Calculated properties

r2SCAN predicts that interstitial Co in wurtzite AlN (P63mc) (remark: this charge state isn't settled) has a minimum Co–N interatomic distance in charge state +2 of 2.01 Å.

r2SCAN predicts that a Co_i center in Al7N8Sc (Cm, monoclinic) (an ordered alloy) has a minimum Co–N interatomic distance in charge state +3 of 1.93 Å, a minimum Co–N interatomic distance in charge state +2 of 1.93 Å, a minimum Co–N interatomic distance in charge state +1 of 1.99 Å, a minimum Co–N interatomic distance in charge state 0 of 1.85 Å and a minimum Co–N interatomic distance in charge state -1 of 1.88 Å.

HSE06 predicts that Co on Al's site in InAl7N8 (Cm) (an ordered alloy, on the 4b site with 4 N neighbours at a mean 1.89 Å) has a minimum Co–N interatomic distance in charge state +1 of 1.86 Å, a displacement of Co from the lattice site in charge state +1 of 0.01 Å, a minimum Co–N interatomic distance in charge state 0 of 1.91 Å, a displacement of Co from the lattice site in charge state 0 of 0.02 Å, a minimum Co–N interatomic distance in charge state -1 of 1.99 Å and a displacement of Co from the lattice site in charge state -1 of 0.02 Å.

r2SCAN predicts that a Co_In center in InN has a minimum Co–N interatomic distance in charge state +2 of 1.81 Å, a displacement of Co from the lattice site in charge state +2 of 0.01 Å, a minimum Co–N interatomic distance in charge state +1 of 1.91 Å and a displacement of Co from the lattice site in charge state +1 of 0.02 Å.